tetragonal FeLaBaO4 (I4mm) was studied in r²SCAN+U, where its distance to the next valence band of its spin equals 0.10 eV.
Within r²SCAN+rVV10, monoclinic Pm2CeRb3S6 (C2/m) is found to have a distance to the next valence band of its spin of 1.97 eV and a distance to the valence top of the other spin of 1.94 eV.
tetragonal SnZrMnO6 (P42nm) was studied in r²SCAN+U, where its distance to the next valence band of its spin equals 0.27 eV.
Within r²SCAN+rVV10, monoclinic Rb4O2Br3 (C2/c) is found to have a distance to the next valence band of its spin of 0.00 eV and a distance to the valence top of the other spin of 0.45 eV.
Within r2SCAN, Ba2PrRuO6 (C2/m) is found to have a distance to the next valence band of its spin of 0.17 eV.
Within r²SCAN+rVV10, tetragonal NbCs2I4Br2 (I4/mmm) is found to have a distance to the next valence band of its spin of 0.68 eV.
Within r²SCAN+U, Ra2GdCu2CoO7 (Pmmm) is found to have a distance to the next valence band of its spin of 0.00 eV.
Rb2FeCl4 (I4/mmm) was studied in r²SCAN+U+rVV10, where its distance to the next valence band of its spin equals 0.84 eV.
rhombohedral TcCaF6 (R-3) was studied in r2SCAN, where its distance to the next valence band of its spin equals 0.00 eV.
Within r²SCAN+U, SrUMoO6 (C2/c) is found to have a distance to the next valence band of its spin of 0.00 eV.
Within r²SCAN+U, Li2HgNiF6 (P21/c) is found to have a distance to the next valence band of its spin of 0.00 eV.
tetragonal VTiBa2O6 (I4/mmm) was studied in r²SCAN+U, where its distance to the next valence band of its spin equals 0.98 eV.
orthorhombic PdRaF4 (Cmc21) was studied in r2SCAN, where its distance to the next valence band of its spin equals 0.00 eV.
Within r2SCAN, monoclinic PuBaLiO5 (C2/c) is found to have a distance to the next valence band of its spin of 0.20 eV.
monoclinic SnMnLi2Cl8 (P2/m) was studied in r²SCAN+U+rVV10, where its distance to the next valence band of its spin equals 0.62 eV.
orthorhombic FeCsS2 (Immm) was studied in r²SCAN+rVV10, where its distance to the next valence band of its spin equals 0.06 eV.